DFT results

Q: What does HSE06 give for NaCaClBr2 (Cmcm)?
A: The theoretical maximum gap around the Fermi energy is 5.431 eV and the theoretical energy gap between occupied and unoccupied states is 5.431 eV.